When a single Sn adatom on Cl-terminated Si(111) (one Cl per surface Si atom) is calculated with r²SCAN+rVV10 in VASP (remark: this method missed its lab check on barriers; a lower route may have been missed; the adatom is metastable, as it's lower once it enters or rearranges the surface; may depend on the cell and k-mesh), the hopping diffusion barrier in the easiest direction is 0.429 eV.
We ran PBEsol + harmonic transition-state theory on rescaled r²SCAN geometries and vibrations on S migration by the interstitial mechanism in Ti5Si3 (P63/mcm) (in the slowest direction, within the (001) plane) (remark: not checked against measurements; a lower path may have been missed) and found that its log10 of the diffusivity in m²/s (100 °C) is -87.0, its log10 of the diffusivity in m²/s (400 °C) is -50.3, its log10 of the diffusivity in m²/s (800 °C) is -33.4, its activation energy of diffusion (Arrhenius slope at 400 °C) is 6.09 eV and its log10 of the diffusion prefactor D0 in m²/s (400 °C) is -4.7.
We ran PBEsol ΔSCF on r²SCAN+rVV10 geometries on a surface O atom (bonded to H and Al, and to Al of the adsorbate; 0.2 Å above the adsorbate-free surface's top heavy atom) beside the adsorbed product of the step O-AlMeCl* + O3 → O-AlCl(CH2-OOOH)* (earlier: AlMe2Cl monomer binds at O-H and loses Me as CH4) on hydroxylated α-Al2O3(0001), with 15.3 bridging OH per nm² (coverage 0.73 per nm²) (remark: its lab check passed, but had no case like this; the product may have lower forms) and found that its core-level O 1s binding energy (from the vacuum level of the adsorbate-free surface, calibrated to one measured line) is 536.65 eV and its core-level O 1s binding-energy shift (relative to the substrate's own line) is 2.31 eV.
When Bi on Mg's site in Mg3CdTe4 (P-43m) (an ordered alloy) is calculated with r²SCAN+rVV10 with HSE06 band edges, the highest stable charge is 1 e and the lowest stable charge is -1 e.
When the homogeneous gas reaction in which MoOCl<sub>3</sub> and Al(C<sub>2</sub>H<sub>5</sub>)<sub>3</sub> swap ligands to yield MoO(C<sub>2</sub>H<sub>5</sub>)Cl<sub>2</sub> and Al(C<sub>2</sub>H<sub>5</sub>)<sub>2</sub>Cl is calculated with collision theory for hard spheres 5 Å across (remark: not checked against measurements; no saddle was found, and the real rate may be far lower), the log10 of an upper bound on the rate constant in cm³ molecule⁻¹ s⁻¹ (100 °C, high-pressure limit) is -9.6, the log10 of an upper bound on the rate constant in cm³ molecule⁻¹ s⁻¹ (200 °C, high-pressure limit) is -9.5, the log10 of an upper bound on the rate constant in cm³ molecule⁻¹ s⁻¹ (300 °C, high-pressure limit) is -9.5 and the log10 of an upper bound on the rate constant in cm³ molecule⁻¹ s⁻¹ (400 °C, high-pressure limit) is -9.5.
When the transfer of one fluorine atom from IrF<sub>6</sub>* to the surface, leaving IrF<sub>5</sub>*, on Al/Ir-terminated IrAl(110) at an initial coverage of 3.9 Al* per nm² (slab area 1.02 × 10⁻¹⁴ cm² per cell) is calculated with harmonic transition-state theory on optB88-vdW//rev-vdW-DF2 (remark: the same calculation in rev-vdW-DF2 missed its lab check on clean surfaces' barriers; only an estimate, as no saddle converged; may be too fast, as any rise to the separated fragments isn't counted), the log10 of the reaction probability per collision from the gas (300 °C) is 0.0.
We ran r2SCAN meta-GGA on H interstitial close to the Si(001)/Si<sub>2</sub>N<sub>2</sub>O interface (1.3 Å into the Si from interface 2, bonded to 2 Si when charged +1 and to 1 Si when charged -1, Fermi level set to the Si valence-band maximum, relative to H<sub>2</sub> molecules) (remark: one site in one model; not checked against measurements) and found that its formation energy (charge +1) is 0.42 eV, its formation energy (charge 0) is 1.01 eV and its formation energy (charge -1) is 1.71 eV.
We ran GGA-PBEsol on zincblende GaN with 8.33% Fe cation substitution (zero external stress, random alloy modelled by one Ga<sub>44</sub>Fe<sub>4</sub>N<sub>48</sub> SQS) (remark: not checked against measurements; an electronic state is unsure) and found that its lattice constant a is 4.500 Å.